Simulation summary

* decomposition of surface-bound SiHF$_{2}$ to surface-bound SiF$_{2}$ and hydrogen adatom on Ir(100): harmonic transition-state theory on r2SCAN+rVV10//rev-vdW-DF2 (remark: the same calculation in rev-vdW-DF2 missed its lab check on barriers; the saddle is mainly another motion than the bond's breaking) log10 of the forward rate constant in s⁻¹ (200 °C) 12.1, log10 of the forward rate constant in s⁻¹ (300 °C) 12.1, log10 of the forward rate constant in s⁻¹ (400 °C) 12.1, log10 of the backward rate constant in s⁻¹ (300 °C, per site at unit coverages) -0.4
* reaction Rh(cod)(Cp)* → Rh(cyclo[CCHCHCHCH])(cod)* + H* on Rh(111) precovered with 7.6 CO per nm², 1.57 nm² cell, cod: 1,5-cyclooctadiene: harmonic transition-state theory on RPBE//rev-vdW-DF2 (remark: may be too fast, as any rise to the separated fragments isn't counted; the reactant is unbound in this method, so this means little) log10 of the forward rate constant in s⁻¹ (200 °C) 5.3, log10 of the forward rate constant in s⁻¹ (300 °C) 6.8, log10 of the forward rate constant in s⁻¹ (400 °C) 7.8
* reaction Ru(CH2CHCHCH2)(PhEt)* → Ru(CH2CHCHCH2)* + PhEt* on Ru(10-11), PhEt: ethylbenzene: harmonic transition-state theory on r2SCAN+rVV10//rev-vdW-DF2 (remark: the same calculation in rev-vdW-DF2 missed its lab check on barriers; an adsorbate's ring lies on the surface, and has nearly left its metal) log10 of the forward rate constant in s⁻¹ (200 °C) 11.9, log10 of the forward rate constant in s⁻¹ (300 °C) 12.0, log10 of the forward rate constant in s⁻¹ (400 °C) 12.0
* the reaction Mo((CH3)3CN)2(N(CH3)2)2* → Mo((CH3)3CN)(N(CH3)2)2* + (CH3)3CN* on Mo(321) precovered with 5.4 Al per nm², 1.67 nm² cell: harmonic transition-state theory on RPBE//rev-vdW-DF2 (remark: may be too fast, as any rise to the separated fragments isn't counted; the reactant is unbound in this method, so this means little) log10 of the forward rate constant in s⁻¹ (200 °C) 13.0, log10 of the forward rate constant in s⁻¹ (300 °C) 13.1, log10 of the forward rate constant in s⁻¹ (400 °C) 13.1
* MoOI$_{3}$* → MoI$_{3}$* + O* on the Mo/Si-terminated (110) surface of tetragonal MoSi$_{2}$: harmonic transition-state theory on rev-vdW-DF2 (remark: this method missed its lab check on barriers; the barrier may be far too high, as the top wasn't joined to the reactant; no saddle, as the path falls straight to the products) log10 of the forward rate constant in s⁻¹ (200 °C) 3.4, log10 of the forward rate constant in s⁻¹ (300 °C) 5.0, log10 of the forward rate constant in s⁻¹ (400 °C) 6.1, log10 of the backward rate constant in s⁻¹ (300 °C, per site at unit coverages) 7.4
* cleavage of CH$_{3}$CHCH$_{3}$* into CH$_{3}$CHCH$_{2}$* and H* on the Al/Cu-terminated (101) surface of θ-phase CuAl$_{2}$: harmonic transition-state theory on RPBE//rev-vdW-DF2 log10 of the forward rate constant in s⁻¹ (200 °C) -1.3, log10 of the forward rate constant in s⁻¹ (300 °C) 1.2, log10 of the forward rate constant in s⁻¹ (400 °C) 3.0, log10 of the backward rate constant in s⁻¹ (300 °C, per site at unit coverages) 7.9
* reaction AlH3(N(CH3)3)* → AlH3* + N(CH3)3* on Al/Rh-terminated RhAl(110) precovered with 3.0 PF3 per nm², 1.01 nm² cell: harmonic transition-state theory on r2SCAN+rVV10//rev-vdW-DF2 (remark: the same calculation in rev-vdW-DF2 missed its lab check on clean surfaces' barriers; no saddle, and the path may rise further; may be too fast, as any rise to the separated fragments isn't counted) log10 of the forward rate constant in s⁻¹ (200 °C) 0.2, log10 of the forward rate constant in s⁻¹ (300 °C) 2.7, log10 of the forward rate constant in s⁻¹ (400 °C) 4.5, log10 of the reaction probability per collision from the gas (300 °C, if the layer doesn't block it) 0.0
* reaction Al(N(CH3)2)2(iPr-amd)* → Al(N(CH3)2)2* + iPr-amd* on Al-terminated NiAl(100), iPr-amd: N,N'-diisopropylacetamidinate: harmonic transition-state theory on RPBE//rev-vdW-DF2 log10 of the forward rate constant in s⁻¹ (200 °C) 8.2, log10 of the forward rate constant in s⁻¹ (300 °C) 9.1, log10 of the forward rate constant in s⁻¹ (400 °C) 9.7, log10 of the backward rate constant in s⁻¹ (300 °C, per site at unit coverages) -6.6, log10 of the reaction probability per collision from the gas (300 °C) -15.3